DFT results

AgAuTe (C222)
functional: r2SCAN+rVV10
formation enthalpy: -0.04 eV/atom

Ni₂AlTe₂ (R-3m)
functional: r2SCAN+rVV10
formation enthalpy: -0.36 eV/atom